Calculated properties

When PH3 adsorbed on bare Ti(0001) (coverage 0.84 per nm², reacted: split into P (on Ti) and 3 × H (on Ti), 3 P-H bonds opened) is calculated with rev-vdW-DF2 (remark: the program warned about an electronic state), the shortest interfacial P-Ti bond, adsorbate P to substrate Ti is 2.38 angstrom.
When PH3 adsorbate on the Ti-terminated face of bare TiN(111) (coverage 1.08 per nm², intact) is calculated with r2SCAN+rVV10 (remark: the slab's magnetism is unchecked; the slab's magnetism is probably much exaggerated; at best metastable, as a reacted form is lower in r2SCAN+rVV10), the shortest interfacial P-Ti bond, adsorbate P to substrate Ti is 2.60 angstrom, the shortest interfacial H-Ti bond, adsorbate H to substrate Ti is 1.79 angstrom and the largest change in P–H bond distance upon adsorption is 0.244 angstrom.
We ran RPBE on PH3 on unpassivated C54-TiSi2(001) (coverage 0.64 per nm², intact) (remark: the thin slab distorts; the surface is metastable, as it has a lower form; at best metastable, as a reacted form is lower in r2SCAN+rVV10) and found that its shortest interfacial P-Ti bond, adsorbate P to substrate Ti is 2.63 angstrom.